First-principles data

hybrid DFT (HSE06) gives Mg<sub>2</sub>In<sub>2</sub>I<sub>3</sub>BrCl<sub>2</sub> (No. 69) (remark: doubtful: the cell and its end members may not have kept one structure) an E<sub>mix</sub> (ref. MgInBr<sub>2</sub>Cl and MgInI<sub>2</sub>Cl, both P4/mmm) of 5.311 meV/atom.